At the DFT (r2SCAN) level, a neutral nitrogen vacancy in tetragonal Mn4VN5 [P4/nmm, #129] shows a change of the net moment by a vacancy of 0.32 μB.
At the DFT (r2SCAN) level, a neutral boron vacancy in orthorhombic europium(II) metaborate [Pbcn, #60] shows a change of the net moment by a vacancy of -3 μB.
At the DFT (r2SCAN) level, a neutral aluminum vacancy in tetragonal aluminium arsenide [P42/mnm, #136] shows a change of the net moment by a vacancy of 3 μB.
At the DFT (r2SCAN) level, a neutral Cu vacancy in TaPd2Cu [P4/mmm] shows a change of the net moment by a vacancy of 0.00 μB.